{"compound": "cubic IrO2", "space_group": "Pa-3", "system": "point defect H_O, 1 in 16", "method": "DFT (PBEsol)", "density of states N(E) averaged over approximately EF ± 0.4 eV [states/eV per atom]": 0.585}
{"compound": "NiAs-type NbS", "method": "GFN1-xTB (tight binding)", "density of states N(E) averaged over approximately EF ± 0.4 eV [states/eV per atom]": 1.748}
{"compound": "orthorhombic ordered Au4Cu3In0.5Ga0.5", "space_group": "Cmmm", "method": "r2SCAN meta-GGA", "V/N [Å³ per atom]": 15.4}
{"compound": "trigonal Al8YCa3", "space_group": "P3m1", "system": "neutral point defect B_i, 36-atom cell, from the pure elements", "method": "r2SCAN meta-GGA", "formation enthalpy [eV]": 1.37}
{"compound": "trigonal ordered SrNi2Ge0.5Si0.5", "space_group": "P-3m1", "method": "PET-OMat-S (machine-learned potential)", "G_Hill [GPa]": 31.04, "Young's modulus (Voigt–Reuss–Hill average) [GPa]": 81.77, "second-order elastic constant C11 [GPa]": 176.8, "second-order elastic constant C12 [GPa]": 82.29, "second-order elastic constant C13 [GPa]": 24.22, "second-order elastic constant C33 [GPa]": 103.2}
{"compound": "cubic NiIrScY", "space_group": "F-43m", "system": "neutral point defect Ni_Ir, 32-atom cell, from the pure elements", "method": "GAM", "remark": "doubtful: it includes the strain energy of another functional's geometry", "formation enthalpy [eV]": 0.78}
{"compound": "A15 Nb3Sn", "space_group": "Pm-3n", "system": "Pt substituting for Nb, 1 in 24", "method": "HSE06 hybrid DFT", "ΔE_sub [eV]": -1.50}
{"compound": "orthorhombic Ga5Ti3", "space_group": "Pmmm", "system": "point defect Ta_Ti (next to 8 Ga and 4 Ti), 1 in 12", "method": "r2SCAN meta-GGA", "lattice constant a [angstrom]": 3.821, "unit-cell parameter b [angstrom]": 3.999, "unit-cell edge length c [angstrom]": 8.109, "average bond length at the dopant site (12 nearest neighbors) [angstrom]": 2.823, "relative change in volume per atom [%]": 0.268}
{"compound": "hexagonal Ni3N", "system": "point defect O_N, 1 in 6", "method": "DFT (PBEsol)", "density of states N(E) averaged over approximately EF ± 0.4 eV [states/eV per atom]": 0.723}
{"compound": "Ba2Zn2PAsO", "space_group": "Cm", "system": "(010) surface, 10.1 Å film", "method": "HSE06 hybrid DFT", "calculated bandgap [eV]": 1.66}
{"compound": "monoclinic SnIn2Co2Sb", "space_group": "Cm", "method": "PBEsol+DMFT", "calculated bandgap [eV]": 0.00}
{"compound": "tetragonal CrCu2Se4", "space_group": "I-42m", "system": "sheet, 3 layers", "method": "r2SCAN meta-GGA", "E_vac − E_CBM [eV]": 4.88}
{"compound": "cubic CoUSrBaO6", "space_group": "F-43m", "method": "MACE-MPA-0 (machine-learned potential)", "V/N [Å³ per atom]": 14.8}
{"compound": "rhombohedral ordered Ba0.8Ca0.2Te(11-20) surface", "space_group": "R-3m", "system": "9.6 Å film", "method": "MS0", "ionization potential [eV]": 4.25}
{"compound": "orthorhombic Zn4PtBa", "space_group": "Pmma", "system": "neutral point defect V_Ba, 24-atom cell, from the pure elements", "method": "HSE06 hybrid DFT", "remark": "doubtful: it includes the strain energy of another functional's geometry", "formation enthalpy [eV]": 2.68}
{"compound": "Mg2PbS3", "space_group": "P-3m1", "method": "DFT (PBEsol)", "formation energy [eV atom⁻¹]": -1.13}